First-principles data

According to G0W0+BSE, monoclinic SrCa5O6 (C2/m) ((001) in-plane biaxial strain of -0.5%) has an index of refraction n at a wavelength of 589 nm accounting for electron-hole attraction of 1.937.

At the PET-OMAD-S (machine-learned potential) level, orthorhombic TiVGe (Pmmn) (remark: doubtful: it relaxed to a cell whose proportions differ from the given one's by over 8%) shows a lowest q = 0 optical phonon frequency ν_opt (minus sign if imaginary) of 122.4 cm^-1.